Simulation summary

YPt4In (F-43m), compare: mixture by RPBE against the same mixture relaxed again → RPBE energy relative to the mixture of competing phases 23 meV/atom
Sc₂Fe₃Si₃ (P4/nmm, #129), compare: mixture by RPBE against the same mixture relaxed again → RPBE energy relative to the mixture of competing phases 48 meV/atom
TiRu₃O₆ (R3, #146), compare: mixture by RPBE against the same mixture relaxed again → RPBE energy relative to the mixture of competing phases 232 meV/atom
TaOs₂ (I4₁/amd, #141), compare: mixture by RPBE against the same mixture relaxed again → RPBE energy relative to the mixture of competing phases 18 meV/atom
γ-CuI (F-43m), compare: mixture by RPBE against the same mixture relaxed again → RPBE energy relative to the mixture of competing phases 30 meV/atom
ThGaSi (I4₁md, #109), compare: mixture by RPBE against the same mixture relaxed again → RPBE energy relative to the mixture of competing phases 37 meV/atom